Computed values

Calculations on Hf1 Se8 Zr3 (P-4m2, No. 115) with HSE06@PBE yield a computed minimum direct band gap of 1.260 eV.

With HSE06@PBE, we obtain for As1 Ga6 P5 (P3m1, No. 156) (+2% biaxial strain in the (0001) plane, other dimensions held) a computed minimum direct band gap of 1.394 eV.

With HSE06, we obtain for S2 Se4 Sn3 (P-3m1, No. 164) (P-3m1 order with 33% unlike pairs) a computed minimum direct band gap of 1.626 eV.

Calculations on Ge1 N4 Si2 (Cc, No. 9) (-2% biaxial strain in the (001) plane) with GFN1-xTB (tight binding) yield a computed minimum direct band gap of 3.925 eV.